Calculated properties

r²SCAN run on amorphous InGaZnO4 quenched at 3 K/ps, Ga atom (with a share of the trapped electrons; neighbours O at 1.88, 1.90, 1.98 and 2.01 Å; nearest metal In at 2.62 Å; 4.37 Å from the defect) at interstitial H (charge -1; as a hydroxyl; nearest metals Ga at 2.2 Å, In at 2.5 Å, Zn at 2.6 Å, Ga at 2.7 Å and Ga at 2.8 Å) (remark: not checked against measurements; a learned potential made the glass; it may ionize in a larger cell; metals trap two of the electrons, and in HSE06 such forms are almost never as stable as charge +1; includes a lasting rearrangement of the glass; without the cell's charged background, about 0.2 eV higher per unit of positive charge; with the core hole its sign may differ) finished: initial-state Ga 1s core-level binding energy shift relative to the Ga average in the defect-free film = 0.27 eV, initial-state gallium 1s core-electron binding energy minus that of the same atom without the defect = -0.05 eV